First-principles data

compound, case, functional, remark, result
amorphous In-Ga-Zn oxide (In:Ga:Zn = 2:1:1), "O atom (neighbours Zn at 2.06 Å (which has 4 O), In at 2.16 Å (5 O), In at 2.20 Å (6 O), In at 2.22 Å (6 O)), defect-free, quenched sample 7, 1 eV broadening, energy scale calibrated to ZnO's measured peak", LAK with a full core hole on r²SCAN geometries, not checked against measurements; a learned potential made the glass, "O K-edge absorption cross section at the 1st of 3 peaks 0.87 Mb; O K-edge XANES peak height (absolute cross section, 2nd of 3 peaks) 0.91 Mb; O K-edge XAS peak height (absolute cross section, 3rd of 3 peaks) 0.62 Mb"
a-GaZnO (Ga:Zn = 1:1), "O atom (neighbours Ga at 1.86 Å (which has 4 O), Ga at 1.93 Å (4 O), Ga at 1.97 Å (4 O); 1.86 Å from the defect) at an O vacancy (charge +2; the missing O was bonded to 2 Ga and 1 Zn; nearest metals Ga at 2.0 Å, Ga at 2.4 Å, Zn at 2.7 Å, Ga at 3.5 Å and Ga at 3.7 Å), convolved with a 1 eV broadening function, energies calibrated on the observed peak of ZnO", r²SCAN with half a core hole, not checked against measurements; a learned potential made the glass, "O K-edge absorption cross section at the 1st of 3 peaks 1.05 Mb; O K-edge XANES peak height (absolute cross section, 2nd of 3 peaks) 1.22 Mb; O K-edge XAS peak height (absolute cross section, 3rd of 3 peaks) 0.55 Mb"
a-GaZnO (Ga:Zn = 1:2), "O atom (neighbours Zn at 1.93 Å (which has 4 O), Zn at 2.01 Å (4 O), Zn at 2.03 Å (4 O), Zn at 2.27 Å (4 O)), quenched sample no. 1, free of defects, convolved with a 1 eV broadening function, energies calibrated on the observed peak of ZnO", r²SCAN with half a core hole, not checked against measurements; a learned potential made the glass, "O K-edge absorption cross section at the 1st of 2 peaks 1.08 Mb; O K-edge XANES peak height (absolute cross section, 2nd of 2 peaks) 1.17 Mb"
"In-Ga-Zn oxide (amorphous, 1:4:1 metal atomic ratio)", "O atom (neighbours Ga at 1.85 Å (which has 4 O), Zn at 2.01 Å (4 O), In at 2.13 Å (6 O), Zn at 2.28 Å (4 O)), quenched sample no. 1, free of defects, convolved with a 1 eV broadening function, energies calibrated on the observed peak of ZnO", r²SCAN with half a core hole, not checked against measurements; a learned potential made the glass, "O K-edge absorption cross section at the 1st of 4 peaks 1.10 Mb; O K-edge XANES peak height (absolute cross section, 2nd of 4 peaks) 1.22 Mb; O K-edge XAS peak height (absolute cross section, 3rd of 4 peaks) 0.67 Mb; photoabsorption cross-section σ at O K-edge peak 4 of 4 0.55 Mb"
"In-Ga-Zn oxide (amorphous, 1:1:2 metal atomic ratio)", "O atom (neighbours Ga at 1.84 Å (which has 4 O), Zn at 1.91 Å (4 O), Zn at 1.93 Å (4 O)), quenched sample no. 5, free of defects, convolved with a 1 eV broadening function, energies calibrated on the observed peak of ZnO", r²SCAN with half a core hole, not checked against measurements; a learned potential made the glass, O K-edge peak absorption cross section (single peak) 1.18 Mb
"In-Ga-Zn oxide (amorphous, 1:2:1 metal atomic ratio)", "O atom (neighbours Ga at 1.83 Å (which has 4 O), Ga at 1.86 Å (4 O), In at 2.14 Å (6 O)), quenched sample no. 6, free of defects, convolved with a 1 eV broadening function, energies calibrated on the observed peak of ZnO", r²SCAN with a full core hole, not checked against measurements; a learned potential made the glass, "O K-edge absorption cross section at the 1st of 3 peaks 0.78 Mb; O K-edge XANES peak height (absolute cross section, 2nd of 3 peaks) 0.97 Mb; O K-edge XAS peak height (absolute cross section, 3rd of 3 peaks) 0.88 Mb"
amorphous In-Ga-Zn oxide (In:Ga:Zn = 10:1:1), "O atom (neighbours In at 2.08 Å (which has 5 O), In at 2.09 Å (5 O), In at 2.19 Å (5 O), In at 2.39 Å (6 O)), defect-free, quenched sample 5, 1 eV broadening, energy scale calibrated to ZnO's measured peak", r²SCAN with half a core hole, not checked against measurements; a learned potential made the glass, "O K-edge absorption cross section at the 1st of 3 peaks 1.21 Mb; O K-edge XANES peak height (absolute cross section, 2nd of 3 peaks) 1.02 Mb; O K-edge XAS peak height (absolute cross section, 3rd of 3 peaks) 0.51 Mb"
amorphous In-Zn oxide (In:Zn = 1:5), "O atom (neighbours Zn at 1.99 Å (which has 5 O), Zn at 2.00 Å (4 O), Zn at 2.01 Å (4 O), Zn at 2.03 Å (4 O)), defect-free, quenched sample 3, 1 eV broadening, energy scale calibrated to ZnO's measured peak", LAK with a full core hole on r²SCAN geometries, not checked against measurements; a learned potential made the glass, "O K-edge absorption cross section at the 1st of 3 peaks 1.04 Mb; O K-edge XANES peak height (absolute cross section, 2nd of 3 peaks) 0.40 Mb; O K-edge XAS peak height (absolute cross section, 3rd of 3 peaks) 0.41 Mb"
a-InGaO (In:Ga = 1:2), "O atom (of a hydroxyl; neighbours In at 2.13 Å (which has 6 O), In at 2.17 Å (6 O); H at 0.980 Å; 0.98 Å from the defect) at interstitial H (charge +1; as a hydroxyl; nearest metals Ga at 2.4 Å, In at 2.5 Å, Ga at 2.6 Å, In at 2.7 Å and Ga at 2.8 Å), convolved with a 1 eV broadening function, energies calibrated on the observed peak of ZnO", LAK with a full core hole on r²SCAN geometries, not checked against measurements; a learned potential made the glass, "O K-edge absorption cross section at the 1st of 2 peaks 1.21 Mb; O K-edge XANES peak height (absolute cross section, 2nd of 2 peaks) 1.20 Mb"
a-InGaO (In:Ga = 2:1), "O atom (of a hydroxyl; neighbours Ga at 1.91 Å (which has 5 O), In at 2.32 Å (6 O); H at 0.973 Å; 0.97 Å from the defect) at interstitial H (charge +1; as a hydroxyl; nearest metals Ga at 2.4 Å, In at 2.7 Å, Ga at 2.8 Å, Ga at 3.0 Å and In at 3.2 Å), convolved with a 1 eV broadening function, energies calibrated on the observed peak of ZnO", r²SCAN with a full core hole, not checked against measurements; a learned potential made the glass, "O K-edge absorption cross section at the 1st of 2 peaks 1.76 Mb; O K-edge XANES peak height (absolute cross section, 2nd of 2 peaks) 0.83 Mb"
a-InGaO (In:Ga = 3:1), "O atom (of a hydroxyl; neighbours In at 2.24 Å (which has 6 O), In at 2.40 Å (6 O), In at 2.47 Å (6 O); H at 0.977 Å; 0.98 Å from the defect) at interstitial H (charge +1; as a hydroxyl; nearest metals In at 2.4 Å, In at 2.6 Å, In at 2.6 Å, In at 2.8 Å and In at 2.9 Å), convolved with a 1 eV broadening function, energies calibrated on the observed peak of ZnO", r²SCAN with a full core hole, not checked against measurements; a learned potential made the glass, "O K-edge absorption cross section at the 1st of 4 peaks 0.92 Mb; O K-edge XANES peak height (absolute cross section, 2nd of 4 peaks) 1.07 Mb; O K-edge XAS peak height (absolute cross section, 3rd of 4 peaks) 0.74 Mb; photoabsorption cross-section σ at O K-edge peak 4 of 4 0.36 Mb"
amorphous Ga-Zn oxide (Ga:Zn = 5:1), "O atom (neighbours Ga at 1.85 Å (which has 4 O), Ga at 1.90 Å (4 O), Ga at 1.94 Å (3 O); 2.88 Å from the defect) at an O vacancy (charge 0; the missing O was bonded to 2 Ga and 1 Zn; nearest metals Ga at 1.6 Å, Ga at 1.7 Å, Zn at 2.6 Å, Ga at 3.0 Å and Ga at 3.3 Å), 1 eV broadening, energy scale calibrated to ZnO's measured peak", LAK with a full core hole on r²SCAN geometries, not checked against measurements; a learned potential made the glass, O K-edge peak absorption cross section (single peak) 1.60 Mb
"In-Ga-Zn oxide (amorphous, 5:1:6 metal atomic ratio)", "O atom (neighbours Zn at 1.91 Å (which has 4 O), In at 2.06 Å (5 O), In at 2.16 Å (6 O)), quenched sample no. 7, free of defects, convolved with a 1 eV broadening function, energies calibrated on the observed peak of ZnO", r²SCAN with half a core hole, not checked against measurements; a learned potential made the glass, "O K-edge absorption cross section at the 1st of 3 peaks 1.14 Mb; O K-edge XANES peak height (absolute cross section, 2nd of 3 peaks) 0.81 Mb; O K-edge XAS peak height (absolute cross section, 3rd of 3 peaks) 0.94 Mb"
"In-Ga-Zn oxide (amorphous, 4:1:1 metal atomic ratio)", "O atom (neighbours In at 2.12 Å (which has 6 O), In at 2.14 Å (5 O), In at 2.17 Å (6 O), In at 2.29 Å (6 O)), quenched sample no. 5, free of defects, convolved with a 1 eV broadening function, energies calibrated on the observed peak of ZnO", LAK with a full core hole on r²SCAN geometries, not checked against measurements; a learned potential made the glass, "O K-edge absorption cross section at the 1st of 3 peaks 1.09 Mb; O K-edge XANES peak height (absolute cross section, 2nd of 3 peaks) 0.76 Mb; O K-edge XAS peak height (absolute cross section, 3rd of 3 peaks) 0.89 Mb"
amorphous In-Ga oxide (In:Ga = 1:5), "O atom (neighbours Ga at 1.95 Å (which has 4 O), Ga at 1.98 Å (5 O), Ga at 2.01 Å (5 O), Ga at 2.27 Å (5 O); 3.87 Å from the defect) at an O vacancy (charge +2; the missing O was bonded to 1 In and 2 Ga; nearest metals Ga at 2.4 Å, Ga at 2.6 Å, In at 2.6 Å, In at 3.0 Å and Ga at 3.1 Å), 1 eV broadening, energy scale calibrated to ZnO's measured peak", LAK with a full core hole on r²SCAN geometries, not checked against measurements; a learned potential made the glass; includes a lasting rearrangement of the glass, "O K-edge absorption cross section at the 1st of 3 peaks 1.39 Mb; O K-edge XANES peak height (absolute cross section, 2nd of 3 peaks) 0.66 Mb; O K-edge XAS peak height (absolute cross section, 3rd of 3 peaks) 0.42 Mb"
amorphous InGaZnO₄ with a low mass density of 5.53 g cm⁻³, "O atom (neighbours Zn at 1.98 Å (which has 4 O), In at 2.15 Å (6 O), In at 2.40 Å (6 O), In at 2.40 Å (5 O)), quenched sample no. 6, free of defects, convolved with a 1 eV broadening function, energies calibrated on the observed peak of ZnO", r²SCAN with a full core hole, not checked against measurements; a learned potential made the glass, "O K-edge absorption cross section at the 1st of 2 peaks 1.03 Mb; O K-edge XANES peak height (absolute cross section, 2nd of 2 peaks) 0.84 Mb"
amorphous In-Ga-Zn oxide (In:Ga:Zn = 4:2:3), "O atom (neighbours Ga at 1.97 Å (which has 5 O), Zn at 2.06 Å (5 O), In at 2.17 Å (6 O), In at 2.20 Å (5 O)), defect-free, quenched sample 6, 1 eV broadening, energy scale calibrated to ZnO's measured peak", r²SCAN with a full core hole, not checked against measurements; a learned potential made the glass, "O K-edge absorption cross section at the 1st of 3 peaks 1.07 Mb; O K-edge XANES peak height (absolute cross section, 2nd of 3 peaks) 0.76 Mb; O K-edge XAS peak height (absolute cross section, 3rd of 3 peaks) 0.78 Mb"
amorphous In-Zn oxide (In:Zn = 2:1), "O atom (neighbours Zn at 1.91 Å (which has 4 O), Zn at 1.93 Å (4 O), In at 2.10 Å (6 O)), defect-free, quenched sample 5, 1 eV broadening, energy scale calibrated to ZnO's measured peak", r²SCAN with half a core hole, not checked against measurements; a learned potential made the glass, "O K-edge absorption cross section at the 1st of 4 peaks 0.71 Mb; O K-edge XANES peak height (absolute cross section, 2nd of 4 peaks) 1.00 Mb; O K-edge XAS peak height (absolute cross section, 3rd of 4 peaks) 0.73 Mb; photoabsorption cross-section σ at O K-edge peak 4 of 4 0.54 Mb"
a-InZnO (In:Zn = 1:3), "O atom (of a hydroxyl; neighbours Zn at 1.91 Å (which has 4 O), In at 2.16 Å (5 O), In at 2.17 Å (6 O); H at 1.073 Å; 1.07 Å from the defect) at interstitial H (charge +1; as a hydroxyl; nearest metals Zn at 2.4 Å, Zn at 2.5 Å, In at 2.6 Å, In at 2.7 Å and In at 2.7 Å), convolved with a 1 eV broadening function, energies calibrated on the observed peak of ZnO", LAK with a full core hole on r²SCAN geometries, not checked against measurements; a learned potential made the glass, "O K-edge absorption cross section at the 1st of 2 peaks 0.77 Mb; O K-edge XANES peak height (absolute cross section, 2nd of 2 peaks) 1.37 Mb"
amorphous In-Ga-Zn oxide (In:Ga:Zn = 2:3:1), "O atom (neighbours In at 2.05 Å (which has 5 O), In at 2.16 Å (5 O), In at 2.17 Å (6 O)), defect-free, quenched sample 8, 1 eV broadening, energy scale calibrated to ZnO's measured peak", r²SCAN with half a core hole, not checked against measurements; a learned potential made the glass, "O K-edge absorption cross section at the 1st of 3 peaks 1.01 Mb; O K-edge XANES peak height (absolute cross section, 2nd of 3 peaks) 1.13 Mb; O K-edge XAS peak height (absolute cross section, 3rd of 3 peaks) 0.77 Mb"
amorphous Ga-Zn oxide (Ga:Zn = 2:1), "O atom (neighbours Ga at 1.83 Å (which has 4 O), Ga at 1.85 Å (4 O), Zn at 1.98 Å (4 O)), defect-free, quenched sample 6, 1 eV broadening, energy scale calibrated to ZnO's measured peak", LAK with a full core hole on r²SCAN geometries, not checked against measurements; a learned potential made the glass, "O K-edge absorption cross section at the 1st of 3 peaks 1.13 Mb; O K-edge XANES peak height (absolute cross section, 2nd of 3 peaks) 0.61 Mb; O K-edge XAS peak height (absolute cross section, 3rd of 3 peaks) 0.47 Mb"
amorphous In-Ga-Zn oxide (In:Ga:Zn = 5:1:3), "O atom (neighbours Zn at 1.99 Å (which has 3 O), In at 2.13 Å (5 O), In at 2.25 Å (6 O), In at 2.41 Å (5 O); 2.51 Å from the defect) at an O vacancy (charge 0; the missing O was bonded to 2 In and 2 Zn; nearest metals Zn at 1.6 Å, Zn at 1.7 Å, In at 2.0 Å, In at 2.3 Å and Ga at 3.3 Å), 1 eV broadening, energy scale calibrated to ZnO's measured peak", r²SCAN with a full core hole, not checked against measurements; a learned potential made the glass; the structure isn't a minimum in HSE06, "O K-edge absorption cross section at the 1st of 3 peaks 0.76 Mb; O K-edge XANES peak height (absolute cross section, 2nd of 3 peaks) 0.91 Mb; O K-edge XAS peak height (absolute cross section, 3rd of 3 peaks) 0.40 Mb"
amorphous In-Ga-Zn oxide (In:Ga:Zn = 1:3:2), "O atom (neighbours Ga at 1.84 Å (which has 4 O), Zn at 1.93 Å (4 O), In at 2.15 Å (5 O)), defect-free, quenched sample 6, 1 eV broadening, energy scale calibrated to ZnO's measured peak", r²SCAN with half a core hole, not checked against measurements; a learned potential made the glass, "O K-edge absorption cross section at the 1st of 3 peaks 1.06 Mb; O K-edge XANES peak height (absolute cross section, 2nd of 3 peaks) 0.79 Mb; O K-edge XAS peak height (absolute cross section, 3rd of 3 peaks) 0.44 Mb"
amorphous In-Zn oxide (In:Zn = 1:2), "O atom (neighbours Zn at 1.91 Å (which has 4 O), Zn at 1.96 Å (4 O), Zn at 2.00 Å (4 O), In at 2.18 Å (5 O)), defect-free, quenched sample 1, 1 eV broadening, energy scale calibrated to ZnO's measured peak", LAK with a full core hole on r²SCAN geometries, not checked against measurements; a learned potential made the glass, "O K-edge absorption cross section at the 1st of 2 peaks 0.92 Mb; O K-edge XANES peak height (absolute cross section, 2nd of 2 peaks) 0.95 Mb"